Si(100)-(2×1):H (one H on each dimer atom) with 3.4 H per nm² replaced by I, removal of one surface atom as SiI(g), surface area of 1.18 nm² per cell by HSE06//r2SCAN+rVV10 (remark: not checked against measurements; an upper bound) → energy required for removal at the least strongly held site found, any ligands being taken from the surface 6.19 eV